DFT (LDA) predicts that In₂TeSe (P4/mmm) has a DOS within ~0.4 eV of E_F of 0.387 states/eV per atom, a G_VRH of 25.48 GPa, a polycrystalline Young's modulus (Hill) of 66.56 GPa, a Poisson's ratio (Hill) of 0.306, a v_L (polycrystal) of 3.646 km s⁻¹ and an isotropic aggregate V_S of 1.928 km s⁻¹.
AM05 gives the Nᵢ⁰ defect in Nb₂TaN₃ (P6̄m2) (24-site supercell, all Δμ = 0 relative to the elemental phases) (remark: doubtful: it includes the strain energy of another functional's geometry) a ΔE_f of 4.41 eV.
DFT-PBE gives HfSrLi₂Ge₂ (P6̄2m) a unit-cell edge length a of 6.929 angstrom and a lattice constant c of 8.879 angstrom.
MACE-MPA-0+D3(BJ) (machine-learned potential) predicts that Ga₃AlCaO₇ (P1) has an isotropic aggregate V_S of 3.044 km s⁻¹ and a θ_D^el of 427.7 K.
DFT-PBEsol predicts that CdZn4Te5 (R3m) has a cell volume per atom of 29.2 Å3/atom.
HSE06@PBE gives the (0001) facet of beta-Si₃N₄ (P6₃/m) (film thickness 5.9 Å) a VBM depth below vacuum of 7.05 eV.
DFT-PBE gives Zr₂TiHfO₈ (Fmm2) a unit-cell edge length a of 7.158 angstrom, a unit-cell parameter b of 7.160 angstrom and a lattice constant c of 10.51 angstrom.
DFT-r2SCAN gives GaIn₂AlP₄ (Pm) an average distance between In and its 4 nearest neighbours of 2.544 angstrom and an average distance between Al and its 4 nearest neighbours of 2.380 angstrom.
LDA+U gives the (010) surface of GdYGe2 (Amm2) (4.3 Å film) a maximum spin magnetic moment on a single atom of 7.051 μ_B.
DFT-PBEsol gives the (100) facet of t-ZrO₂ (film thickness 5.4 Å) a mean nearest-neighbour distance of 2.056 angstrom, a z_max − z_min of the slab's atomic positions of 3.809 angstrom and a minimum interatomic distance of 2.031 angstrom.
DFT-PBEsol gives the (110) surface of zinc-blende ZnS (F-43m) (7.6 Å film) a surface energy σ of 0.53 J m⁻².
DFT-PBE predicts that IrPt3 (P4/mmm) has a cell volume per atom of 15.3 Å3/atom.
DFT-PBEsol predicts that ZnMg₃O₄ (Pm3̄m) has a highest Γ-point phonon frequency of the simulation cell of 516.6 cm⁻¹ and a formation energy referenced to the Fm3̄m phases of MgO and ZnO of -6.066 meV per atom.
DFT-PBE predicts that a thin (111)-oriented layer of Cu (with a thickness of about 8 Å) has a DOS within ~0.2 eV of E_F of 0.342 states/eV per atom.
WC predicts that the (110) facet of AlAg₂Sc (Fm3̄m) (film thickness 9.2 Å) (remark: doubtful: it includes the strain energy of another functional's geometry) has a surface energy σ of 1.35 J m⁻².
r²SCAN+D3(BJ) predicts that an ultrathin sheet of Bi₂Sb₂SeTe₅ (Pm) (1-layer) has a mean nearest-neighbour distance of 2.939 angstrom, a geometric thickness (center to center of the outermost atoms) of 7.567 angstrom, a unit-cell edge length a of 4.281 angstrom and a unit-cell parameter b of 7.415 angstrom.
SevenNet-0 (machine-learned potential) gives YScTa2O8 (P2) a G_VRH of 53.91 GPa, a polycrystalline Young's modulus (Hill) of 143.8 GPa, a highest Γ-point phonon frequency of the simulation cell of 784.6 cm⁻¹, a Poisson's ratio (Hill) of 0.334, a v_L (polycrystal) of 5.621 km s⁻¹ and an isotropic aggregate V_S of 2.807 km s⁻¹.
DFT-PBE predicts that the (110) facet of zinc-blende SiC (9.3 Å thick hydrogen-passivated film) has a calculated smallest direct gap of 2.027 eV. In the lab, bulk SiC (cubic, F-43m) shows a smallest direct gap of 6.0 eV (300 K).
DFT-r2SCAN predicts that the (112̄0) facet of Sn₂SiC (R3m) (film thickness 5.8 Å) has an E_vac − E_F of 4.66 eV.
RPBE predicts that the (110) facet of zinc-blende GaP (F4̄3m) (film thickness 7.7 Å) has an electron affinity χ of 3.93 eV. In the lab, it shows an electron affinity of 3.45 eV (single crystal, (110) face, cleaved surface, approximate preliminary value, photoemission).
DFT-r2SCAN predicts that the (100) surface of GaAl2As3 (Imm2) (12.1 Å film) has an electron affinity χ of 4.12 eV.
r²SCAN+rVV10 predicts that Al₆As₂PSb₃ (Cm) (remark: doubtful: it includes the strain energy of another functional's geometry) has a formation energy referenced to the R3m phases of Al₂AsSb and Al₂PSb of -0.512 meV per atom.
DFT-PBEsol gives a thin (101̄1)-oriented layer of Cu₂Th (about 10 Å thick, with gold in place of the outermost copper) an E_vac − E_F of 3.70 eV.
DFT-PBEsol gives the (110) facet of fcc Ag (film thickness 13.2 Å) an E_vac − E_F of 4.23 eV. When the (110) surface of Ag (Fm-3m) is measured, the work function is 4.52 eV (single crystal, (110) face, photoelectric).
DFT-PBEsol predicts that the (100) surface of Hf2TaC3 (C2/m) (6.8 Å film) (remark: doubtful: the k-mesh, or the interpolation on it, may be too coarse) has a DOS within ~0.2 eV of E_F of 0.242 states/eV per atom.
DFT-PBEsol gives CoPtO₂ delafossite a cell volume per atom of 10.1 Å3/atom.
DFT-PBEsol predicts that a (010) film of WMoSi4 (about 8 Å thick ({001} on the underlying tetragonal axes), with Al for the outermost Si) (remark: doubtful) has a DOS within ~0.2 eV of E_F of 0.748 states/eV per atom.
DFT-PBE predicts that the (112̄0) facet of CuAl (P6̄m2) (film thickness 8.4 Å) has a mean nearest-neighbour distance of 2.499 angstrom, a z_max − z_min of the slab's atomic positions of 7.081 angstrom and a minimum interatomic distance of 2.472 angstrom.
SevenNet-0+D3(BJ) (machine-learned potential) gives SnGeO₄ (P2₁/c) an E_f of -1.76 eV per atom.
DFT-HSE06 gives a thin (001)-oriented layer of MgO (about 10 Å thick, with copper in place of the outermost magnesium) (remark: doubtful: this k-mesh is coarse for a metal) an E_vac − E_F of 5.94 eV.
DFT-PBEsol gives LaYO3 (C2/m) a calculated band gap of 3.91 eV.
rev-vdW-DF2 predicts that a sheet of hexagonal GaTe (P63/mmc) (1 layer) has an electron affinity χ of 4.05 eV.